First-principles data

PBEsol on HSE06 bands+SOC gives electrons in scheelite SrWO4 in I41/a (remark: The conductivity mass isn't shown to be converged with the carriers' mesh of wavevectors; Along at least one direction, the mobility isn't converged; The power factor isn't converged with the carriers' mesh of wavevectors; At their thermal speed the carriers would travel less than 0.5 nm between collisions, so transport in bands, which the calculation assumes, doesn't hold) a conductivity mass at 300 K (a) of 2.5 m_e and a conductivity mass at 300 K (c) of 9.9 m_e.
PBEsol on HSE06 bands+SOC predicts that valence-band holes in quartz-type germanium oxide (remark: At their thermal speed the carriers would travel less than 0.5 nm between collisions, so transport in bands, which the calculation assumes, doesn't hold) has a conductivity mass at 300 K (a) of 11 m_e and a conductivity mass at 300 K (c) of 4.1 m_e.
PBEsol on HSE06 bands predicts that electrons in wurtzite AlN in P63mc has a conductivity mass at 300 K (a) of 0.32 m_e and a conductivity mass at 300 K (c) of 0.30 m_e.
PBEsol on HSE06 bands predicts that valence-band holes in ecandrewsite (zinc metatitanate) (remark: Along at least one direction, the mobility isn't converged; The power factor isn't converged with the carriers' mesh of wavevectors) has a conductivity mass at 300 K (a) of 1.7 m_e and a conductivity mass at 300 K (c) of 1.6 m_e.